Calculated properties

At the Boltzmann equation in r²SCAN+U level, trigonal NiTiTeO6 [No. 163] shows a wave-like tunneling fraction of the lattice thermal conductivity at 300 K from the Boltzmann transport equation with r2SCAN+U of 4.51 % and a mean fractional phonon linewidth ⟨Γ/ω⟩ at T = 300 K from r²SCAN+U of 1.8 %.
According to r2SCAN meta-GGA, Be2SnSiP4 [I-4] has a volume per atom of 18 A^3/atom.